Calculated properties

Crystal & Space group & Case & Method & Result \\
\hline
Al$_3$CuNi & No. 156 & neutral Cu on the Ni site (CuNi), 30-atom cell, from the pure elements & r²SCAN & formation enthalpy 1.25 eV \\
TaCo2B4 & Immm & (010) surface, 7.8 Å film & r²SCAN & DOS within ~0.2 eV of E$_F$ 0.408 states/eV per atom \\
orthorhombic GaLuO$_3$(001) slab & - & 10.3 Å film & HSE12s+SOC & electron affinity χ 2.92 eV \\
Al$_3$Ni$_5$(100) slab & No. 55 & 7.4 Å film & PBEsol & γ$_{surf}$ 2.44 J/m2 \\